Simulation summary

AuRhTa₂ [P4/mmm] by RPA@r²SCAN → excess enthalpy over a mechanical mixture of P4/mmm TaRh and P4/mmm TaAu -29.29 meV atom⁻¹